Simulation summary

* RbCuSb2Te4 [Cmcm]: r2SCAN+rVV10 E_form -0.33 eV/atom
* Ni12B6Sb [R-3m]: GGA-PBE E_form -0.19 eV/atom
* Dy2S3 [R-3c]: r2SCAN+rVV10 E_form -2.40 eV/atom
* rubidium metazirconate [Cmcm]: r2SCAN+rVV10 E_form -2.71 eV/atom
* TiTaVB6 [R3m]: GGA-PBE E_form -0.83 eV/atom
* NaFeRhO4 [Pc]: r2SCAN+U E_form -1.42 eV/atom
* LiBe(SO4)F [P21]: r²SCAN E_form -2.27 eV/atom
* CuNi(OH)2F2 [Fdd2]: r²SCAN E_form -1.43 eV/atom
* Tl3VO4 [P41]: r²SCAN E_form -1.68 eV/atom
* Co2CrAsO6 [R3]: r2SCAN+U E_form -1.65 eV/atom
* K2RuSbO6 [P23]: r²SCAN E_form -1.58 eV/atom
* Ti5SiAs2 [Fmmm]: r²SCAN E_form -0.92 eV/atom